DFT results

| crystal | space group | functional | V/N [Å³/atom] |
|---|---|---|---|
| ZrSe2 | Fm-3m | PET-MAD-S 1.6 (machine-learned potential) | 23.8 |